Calculated properties

Task: estimate the MS0 result for a free-standing 2D crystal of Sb3Se4 (R-3m) (2 layers).
Answer: vacuum work function 4.56 eV

Task: estimate the vdW-DF2 result for the (100) surface of Ni5O8 (C2/m) (9.0 Å film) (remark: not the ground state; doubtful: it includes the strain energy of another functional's geometry).
Answer: surface formation energy 0.83 J m-2

Q: What does DFT-HSE06 give for MgCd3Hf4Pt6 (Pm)?
A: The N(E) within ~0.4 eV of EF is 0.304 states/eV per atom and the ΔE_mix vs. R3m Mg2Hf2Pt3 and R3m Cd2Hf2Pt3 is 7.230 meV per atom.

Q: What does DFT-PBEsol give for BaNb2O6 (Pbam) (remark: without LO-TO splitting)?
A: The highest Γ-point phonon frequency is 820 1/cm.

Q: What does DFT-HSE06 give for AgZnPS2O2 (C2)?
A: The electron effective mass m* is 0.33 mₑ.

Task: estimate the DFT-r2SCAN result for a Mg dopant on a W site (Mg_{W}) in alpha-WO3 (P4/ncc) (1 in 8) (remark: doubtful: the moment doesn't fit the electron count, so bands are partly filled on this k-mesh).
Answer: total spin moment ms of the cell 3.556 μ_B and largest on-site spin moment 1.124 μ_B

Task: estimate the HSE03 result for Cu5Sn(100) surface (Cmmm) (7.6 Å film) (remark: doubtful: it includes the strain energy of another functional's geometry).
Answer: surface formation energy 1.13 J m-2

Task: estimate the DFT-r2SCAN result for Pt3Ni4(11-20) surface (R-3m) (6.6 Å film).
Answer: vacuum work function 4.82 eV

Q: What does DFT-PBEsol give for Fe substituting for Co (site 1 of 2) in C14 NbCo2 (P63/mmc) (1 in 24)?
A: The N(E) within ~0.4 eV of EF is 1.445 states/eV per atom, the spin polarization near the Fermi level is -4.38 %, the total spin moment ms of the cell is 8.311 μ_B and the largest on-site spin moment is 1.411 μ_B.

Q: What does r2SCAN+SOC give for In2Te (Cmcm)?
A: The N(E) within ~0.2 eV of EF is 0.354 states/eV per atom.

Q: What does DFT-PBEsol give for Zr3NbC2N2 (P-6m2) (remark: without LO-TO splitting)?
A: The highest Γ-point phonon frequency is 686 1/cm.

Measurements on HfO2 (phase not stated) find an electron affinity of 2.7 eV.
Task: estimate the DFT-HSE06 result for monoclinic HfO2(100) surface (15.1 Å film).
Answer: EA 2.92 eV

Q: What does DFT-PBEsol give for a Be dopant on a Li site (Be_{Li}) (site 2 of 2) in hexagonal LiO (P63/mmc) (1 in 16)?
A: The substitution energy is -1.03 eV.

Task: estimate the optB86b-vdW result for Ca2Pd2Bi(100) surface (P4/mbm) (11.6 Å film) (remark: doubtful: it includes the strain energy of another functional's geometry).
Answer: surface formation energy 0.98 J m-2

Q: What does DFT-PBEsol give for Nb4AuAlC2(11-20) surface (P-6m2) (7.8 Å film)?
A: The surface formation energy is 2.76 J m-2.

Q: What does DFT-PBEsol give for neutral interstitial Nb (Nb_{i}) in TaNbN (P-3m1) (24-atom cell, from the pure elements)?
A: The energy of formation is 8.98 eV.